First-principles data

Q: What does LDA give for a neutral antimony-on-gallium antisite defect (Sb_Ga) (site 4 of 6) in Ga6AlSb7 (#8) (42-atom cell)?
A: The calculated E_LUMO − E_HOMO is 0.000 eV.

Task: estimate the r2SCAN result for a (110)-oriented surface of NiAlGe (#216) (5.9 Å film).
Answer: work function 4.68 eV